Calculated properties

Zr2Mo2InTe8 [Imm2], +0.5% biaxial strain in the (001) plane
functional: DFT (PBEsol)
density of states within about 0.4 eV of the Fermi level: 0.375 states/eV per atom
largest spin moment on one atom: 0.001 μB

ordered Na2Se0.25S0.75 [Pm-3m]
functional: DFT (PBE)
formation energy: -1.07 eV per atom

Cd3Hg3Be5ZnS12 [P31m], -1.5% biaxial strain in the (0001) plane
functional: DFT (r2SCAN)
hole mass (harmonic mean over directions): 0.470 m_e
energy relative to the unstrained cell: 3.482 meV/atom
mean in-plane stress, positive in tension: -1.754 GPa

Cd3P2 [Pn-3m]
functional: DFT (LDA)
density of states within about 0.2 eV of the Fermi level: 0.135 states/eV per atom

HfNbO8Sn2 [P-4m2]
functional: DFT (PBEsol)
computed band gap: 0.00 eV

AgAlAu4 [P-6m2], fixed AgAu4In cell
functional: WC
density of states within about 0.2 eV of the Fermi level: 0.300 states/eV per atom

BaMnS3 [P6_3/mmc]
functional: DFT (LDA)
largest spin moment on one atom: 2.662 μB

ordered Sn0.5Ge0.5TiO4 [P3]
functional: DFT (r2SCAN)
remark: doubtful
hole mass (harmonic mean over directions): 3.402 m_e